First-principles data

Q: What does rSCAN give for TiSiC2 in No. 160 (ε_[0001] = -0.5%, uniaxial)?
A: The average volume per atom is 11.6 Å3/atom.

Task: estimate the PET-OMat-S (machine-learned potential) result for SrPb5Se6 in C2/m.
Answer: G_VRH 23.87 GPa, Young's modulus E in the Hill approximation 61.16 GPa, Poisson's ratio (Hill) 0.281, longitudinal wave speed cL in a polycrystal 3.276 km s⁻¹, isotropic aggregate VS 1.808 km s⁻¹ and Debye temperature (elastic) 192.4 K

Task: estimate the PBEsol+D3(BJ) result for Cs4AuCuAs2 in No. 12.
Answer: ΔEf -0.45 eV per atom

Task: estimate the DFT (r2SCAN) result for MgGeN2 in No. 122.
Answer: conduction-band effective mass 0.25 m_e